First-principles data

intermetallic CuAu2 (001) in No. 15, t_film = 4.6 Å | PBEsol | density of states within about 0.2 eV of the Fermi level 0.328 states/eV per atom
intermetallic GdTl3 in No. 221 | WC (remark: doubtful) | density of states within about 0.2 eV of the Fermi level 0.797 states/eV per atom | spin polarisation near the Fermi level -42.84 %
simple cubic germanium (001) in No. 221, t_film = 16.3 Å | PBE | density of states within about 0.2 eV of the Fermi level 0.475 states/eV per atom
monoclinic CoGe in C2/m, (100) surface, 5.6 Å film | r2SCAN | density of states within about 0.2 eV of the Fermi level 0.705 states/eV per atom